Compound; Case; Method; Remark; ⁶⁷Zn quadrupole coupling constant (C_Q) [MHz]
a-InGaZnO4 (cooling rate 3 K/ps); Zn atom (bonded to 4 O at 1.85 to 2.08 Å), defect-free, melt-quenched sample 5; r²SCAN with semicore states; "such values missed their lab check; a learned potential made the glass"; -27.4